DFT results

Task: estimate the HSE06 on r2SCAN geometries result for an In atom (bonded to 6 O at 2.11 to 2.37 Å) in amorphous In-Zn-O with In:Zn = 2:1 (quenched structure 1, no defects) (remark: such values missed their lab check, which had only other elements; a learned potential made the glass).
Answer: ¹¹⁵In C_Q 189 MHz

Q: What does r2SCAN with semicore states give for an In atom (bonded to 6 O at 2.03 to 2.42 Å) in amorphous In-Ga-Zn-O (In:Ga:Zn = 2:2:1) (quenched structure 8, no defects) (remark: such values missed their lab check, which had only other elements; a learned potential made the glass)?
A: The ¹¹⁵In C_Q is -334 MHz.

Q: What does HSE06 on r2SCAN geometries give for an In atom (bonded to 6 O at 2.06 to 2.30 Å) in amorphous In-Ga-Zn oxide (In:Ga:Zn = 3:1:1) (defect-free, quenched sample 2) (remark: such values missed their lab check, which had only other elements; a learned potential made the glass; the sign means little, as η is near 1)?
A: The ¹¹⁵In C_Q is 206 MHz.

Task: estimate the DFT-r2SCAN result for an In atom (bonded to 6 O at 2.11 to 2.39 Å) in amorphous In-Ga-Zn-O (In:Ga:Zn = 3:2:1) (quenched structure 1, no defects) (remark: such values missed their lab check, which had only other elements; a learned potential made the glass).
Answer: ¹¹⁵In C_Q 166 MHz and electric field gradient asymmetry parameter 0.46

Task: estimate the DFT-r2SCAN result for an In atom (bonded to 6 O; 3.04 Å from the defect) at interstitial H (charge -1; as H on metal; nearest metals In at 1.8 Å, In at 2.2 Å, In at 2.5 Å, In at 3.0 Å and In at 3.1 Å) in amorphous In-Ga-O with In:Ga = 3:1 (remark: such values missed their lab check, which had only other elements; a learned potential made the glass; usually not the lowest form at this charge).
Answer: ¹¹⁵In C_Q 182 MHz and electric field gradient asymmetry parameter 0.52

Q: What does HSE06 on r2SCAN geometries give for an In atom (bonded to 6 O; 3.67 Å from the defect) at interstitial H (charge -1; as H on metal; nearest metals In at 1.9 Å, Zn at 2.1 Å, Ga at 2.1 Å, Zn at 2.3 Å and In at 3.1 Å) in amorphous InGaZnO4 (a-InGaZnO4) (remark: such values missed their lab check, which had only other elements; a learned potential made the glass; usually not the lowest form at this charge)?
A: The ¹¹⁵In C_Q is -250 MHz.

Q: What does r2SCAN with semicore states give for an In atom (bonded to 6 O at 2.15 to 2.23 Å) in amorphous In-Ga-Zn oxide (In:Ga:Zn = 5:1:3) (defect-free, quenched sample 1) (remark: such values missed their lab check, which had only other elements; a learned potential made the glass)?
A: The ¹¹⁵In C_Q is -88 MHz.

Task: estimate the LAK on r2SCAN geometries result for an In atom (bonded to 5 O; to 6 O without the defect; 2.45 Å from the defect) at an O vacancy (charge +2; the missing O was bonded to 2 In and 1 Ga; nearest metals In at 2.3 Å, Ga at 2.4 Å, In at 2.4 Å, In at 2.7 Å and Ga at 3.5 Å) in amorphous In-Ga-Zn-O (In:Ga:Zn = 2:1:1) (remark: such values missed their lab check, which had only other elements; a learned potential made the glass; includes a lasting rearrangement of the glass).
Answer: ¹¹⁵In C_Q 123 MHz

Q: What does HSE06 on r2SCAN geometries give for an In atom (bonded to 5 O; 2.50 Å from the defect) at an O vacancy holding one H (charge +1; as H on metal; the missing O was bonded to 3 In and 1 Ga; nearest metals Ga at 1.8 Å, In at 2.4 Å, In at 2.5 Å, In at 2.5 Å and Ga at 3.6 Å) in amorphous In-Ga-Zn-O (In:Ga:Zn = 2:1:2) (remark: such values missed their lab check, which had only other elements; a learned potential made the glass)?
A: The ¹¹⁵In C_Q is -275 MHz.

Task: estimate the DFT-r2SCAN result for an In atom (bonded to 4 O and 1 H; to 5 O without the defect; 1.87 Å from the defect) at an O vacancy holding one H (charge +1; as H on metal; the missing O was bonded to 2 In and 2 Zn; nearest metals Zn at 1.8 Å, In at 2.2 Å, In at 2.4 Å, Zn at 2.6 Å and Zn at 3.0 Å) in amorphous In-Zn-O with In:Zn = 1:3 (remark: such values missed their lab check, which had only other elements; a learned potential made the glass).
Answer: ¹¹⁵In C_Q 288 MHz and electric field gradient asymmetry parameter 0.23

Q: What does HSE06 on r2SCAN geometries give for an In atom (bonded to 5 O; to 6 O without the defect; 2.42 Å from the defect) at an O vacancy (charge +2; the missing O was bonded to 1 In, 1 Ga and 2 Zn; nearest metals Zn at 2.4 Å, In at 2.4 Å, Zn at 2.6 Å, Ga at 2.8 Å and Ga at 3.6 Å) in amorphous In-Ga-Zn oxide (In:Ga:Zn = 1:1:2) (remark: such values missed their lab check, which had only other elements; a learned potential made the glass; includes a lasting rearrangement of the glass)?
A: The ¹¹⁵In C_Q is -363 MHz.

Task: estimate the DFT-r2SCAN result for an In atom (bonded to 5 O; 3.77 Å from the defect) at interstitial H (charge -1; as H on metal; nearest metals In at 1.8 Å, In at 2.0 Å, In at 2.8 Å, In at 3.0 Å and In at 3.4 Å) in amorphous In-Ga-Zn oxide (In:Ga:Zn = 3:1:2) (remark: such values missed their lab check, which had only other elements; a learned potential made the glass; usually not the lowest form at this charge; includes a lasting rearrangement of the glass; the sign means little, as η is near 1).
Answer: ¹¹⁵In C_Q -126 MHz and electric field gradient asymmetry parameter 0.92

Task: estimate the HSE06 on r2SCAN geometries result for an In atom (bonded to 6 O; 3.80 Å from the defect) at an O vacancy (charge +2; the missing O was bonded to 1 In and 2 Zn; nearest metals In at 2.4 Å, Zn at 2.4 Å, Zn at 2.7 Å, In at 3.6 Å and In at 3.7 Å) in amorphous In-Zn oxide (In:Zn = 5:1) (remark: such values missed their lab check, which had only other elements; a learned potential made the glass).
Answer: ¹¹⁵In C_Q -323 MHz

Task: estimate the r2SCAN with semicore states result for an In atom (bonded to 5 O at 2.03 to 2.29 Å) in amorphous In-Ga-Zn oxide (In:Ga:Zn = 10:1:1) (defect-free, quenched sample 2) (remark: such values missed their lab check, which had only other elements; a learned potential made the glass).
Answer: ¹¹⁵In C_Q 234 MHz

Q: What does r2SCAN with semicore states give for an In atom (bonded to 6 O at 2.12 to 2.34 Å) (the higher in coupling of 2 such) in amorphous In-Zn oxide (In:Zn = 1:1) (defect-free, quenched sample 4) (remark: such values missed their lab check, which had only other elements; a learned potential made the glass; the sign means little, as η is near 1)?
A: The ¹¹⁵In C_Q is 206 MHz.

Task: estimate the DFT-r2SCAN result for an In atom (with a share of the trapped electrons; neighbours O at 2.08, 2.15, 2.25 and 2.36 Å; nearest metal In at 2.91 Å; 1.89 Å from the defect) at an O vacancy (charge 0; the missing O was bonded to 2 In, 1 Ga and 1 Zn; nearest metals In at 1.8 Å, In at 1.9 Å, Ga at 2.2 Å, Zn at 2.5 Å and Ga at 3.6 Å) in amorphous In-Ga-Zn-O (In:Ga:Zn = 1:3:2) (remark: such values missed their lab check, which had only other elements; a learned potential made the glass).
Answer: ¹¹⁵In C_Q -233 MHz and electric field gradient asymmetry parameter 0.64